- bare Mo(110), surface Mo atom (bonded to 10 Mo, and to N of the adsorbate; 0.1 Å above the adsorbate-free surface's top heavy atom; one of 3 alike) beside the adsorbed product of the step NH2* → NH* + H* (earlier: NH2 is adsorbed alone), coverage 0.89 per nm²: r²SCAN+rVV10 (remark: the product may have lower forms) shortest bond length Mo-Mo 2.67 Å, longest bond length Mo-Mo 3.18 Å, bond length Mo-N (to the adsorbate) 2.08 Å